DFT results

the 180° domain wall on (010) in polar orthorhombic (Pca21) Hf0.875Zr0.125O2 (with the tetragonal pattern reversed and the polar layers in register, which is locally Pbca, one random arrangement of 168 sites) was studied in HSE06 on r2SCAN+rVV10 geometries (remark: not checked against measurements), where its σDW equals -16 mJ/m² and its mean barrier for the wall to move one step, held flat (with oxygen crossing the cation plane) equals 282 mJ/m². An O atom (bonded to 1 In and 2 Ga; 2.03 Å from the defect) at interstitial H (charge -1; as a hydroxyl; nearest metals Ga at 2.3 Å, In at 2.7 Å, Ga at 2.9 Å, In at 2.9 Å and Ga at 2.9 Å) in amorphous indium gallium zinc oxide with an atomic ratio of In:Ga:Zn = 2:2:1 was studied in LAK on r2SCAN geometries (remark: such values missed their lab check; a learned potential made the glass; metals trap two of the electrons, and in HSE06 such forms are almost never as stable as charge +1), where its ¹⁷O quadrupole coupling constant (C_Q) equals -3.06 MHz. the 90.0° [110] (1̄ 1 0)/(0 0 1̄) asymmetric tilt grain boundary in CsCl-type NiAl was studied in r2SCAN meta-GGA (remark: not checked against measurements), where its γGB equals 1.27 J/m^2. the aqueous half-reaction [Cu(NCS)(H2O)5]⁺ + e⁻ ⇌ [Cu(NCS)(H2O)3] + 2 H2O (ligand, in any protonation state: thiocyanate) was studied in r2SCAN-D4/SMD//B3LYP-D4 with 12 explicit outer waters (remark: the method's mean absolute error on like measurements is 0.30 V), where its standard-state reduction potential referenced to SHE equals 0.33 V. SiGe (F-43m) with In on 6.25% of the Si sites (1.5×10²¹ cm⁻³) (ordered alloy, periodic array of neutral dopants, at the undoped r2SCAN lattice, no spin-orbit coupling) was studied in TASK on r2SCAN geometries (remark: not checked against measurements), where its rms hole–defect scattering matrix element of the dopant multiplied by supercell volume Ω, for q = 0.80 Å⁻¹ at 0.36 eV from the valence band maximum equals 150 eV Å³. one N atom replacing O in the vicinity of the bixbyite-type In₂O₃(001)/amorphous Al₂O₃ interface (2.5 Å deep in bixbyite-phase In₂O₃, relative to interface 1) was studied in r2SCAN meta-GGA (remark: one site in one model; a metastable level in HSE06; the same calculation in HSE06 missed its lab check), where its thermodynamic charge transition level ε(+3/+2) above the valence-band maximum of bixbyite In₂O₃ equals 0.84 eV, its thermodynamic charge transition level ε(+2/+1) above the valence-band maximum of bixbyite In₂O₃ equals 0.93 eV and its thermodynamic charge transition level ε(+1/0) above the valence-band maximum of bixbyite In₂O₃ equals 0.42 eV. Within LAK on r2SCAN geometries, an O atom (bonded to 1 In, 1 Ga and 1 Zn at 1.83 to 2.13 Å) in a-InGaZnO₄ cooled at a rate of 270 × 10¹² K/s (pristine structure from quench run 1) (remark: such values missed their lab check; a learned potential made the glass) is found to have a ¹⁷O quadrupole coupling constant (C_Q) of 4.88 MHz. gaseous SiHFCl2 (name: dichlorofluorosilane) was studied in B2GP-PLYP-D3(BJ)//ωB97X-D3(BJ), where its ionization energy without geometry relaxation equals 12.16 eV, its first adiabatic ionization energy equals 11.54 eV and its EA_ad equals 0.23 eV. the gas-phase dissociative ionization e⁻ + nPrNH2 → CH3CH2CH2NH + H⁺ + 2 e⁻ (parent molecule: propylamine) was studied in PBE0-D3(BJ)//ωB97X-D3(BJ), where its minimum energy thermochemically required for the reaction at 0 K equals 17.68 eV. An O atom (bonded to 1 Ga and 3 Zn at 1.91 to 2.23 Å) in amorphous indium gallium zinc oxide with an atomic ratio of In:Ga:Zn = 1:3:2 (pristine structure from quench run 5) was studied in HSE06 on r2SCAN geometries (remark: such values missed their lab check; a learned potential made the glass; the sign means little, as η is near 1), where its ¹⁷O quadrupole coupling constant (C_Q) equals -2.07 MHz. A surface O atom (bonded to H and Si; 0.8 Å below the adsorbate-free surface's top heavy atom) beside reacted acetylacetone (enol) (split into C5H7O2 (on Si) and H (on O)) on dried non-crystalline SiO₂ with strained, surface-exposed Si and free OH at an areal density of 1.4 nm⁻² (adsorbed at a surface density of 0.69 × 10¹⁴ per cm²) was studied in r2SCAN ΔSCF on r2SCAN+rVV10 geometries (remark: its lab check passed, but had no case like this; one small patch, and a learned potential made the glass; the surface is metastable, as it has a lower form; other products may be lower), where its O 1s core ionization energy (relative to the vacuum level of the surface with no adsorbate, calibrated using one experimental peak) equals 538.37 eV, its binding energy offset of the oxygen 1s photoemission peak from the substrate's own peak equals 0.20 eV, its initial-state contribution to the O 1s core-level shift relative to the substrate peak equals -0.26 eV and its final-state relaxation term in BE(O 1s) − BE(substrate O 1s) equals 0.46 eV. Within HSE06 hybrid DFT, wurtzite GaN with Be on 8.33% of the cation sites and Ti on 8.33% of the cation sites (stress-free, one quasi-random Ga40Be4Ti4N48 cell) (remark: not checked against measurements) is found to have a kt2 (electromechanical coupling) of 1.4 %. the gas-phase ion-pair formation e⁻ + CF2Br → CF2⁺ + Br⁻ + e⁻ was studied in B2GP-PLYP-D3(BJ)//ωB97X-D3(BJ) (remark: not checked against measurements), where its minimum energy thermochemically required for the reaction at 0 K equals 9.45 eV. Within rev-vdW-DF2, Mo(321) with adsorbed OH (remark: this method missed its lab check) is found to have a formation energy relative to H₂O(g) and H₂(g) of -1.81 eV. the gas-phase dissociation AlCl(OH2)⁻ (in loosely held pieces) → Al(OH2)⁻ (rearranged) + Cl was studied in ωB97M-V//ωB97X-D3(BJ) (remark: not checked against measurements), where its ΔE of dissociation at 0 K equals 2.57 eV. HCOOH on θ-TaN(0001), clean Ta-terminated slab (coverage 1.12 per nm², reacted: split into CH2O (on Ta) and O (on Ta), 1 C-O bond opened) was studied in r2SCAN+rVV10 (remark: this method missed its lab check; the surface is metastable, as it has a lower form; other products may be lower), where its E_ads for reactive adsorption from the gas phase (negative if exothermic) equals -5.41 eV.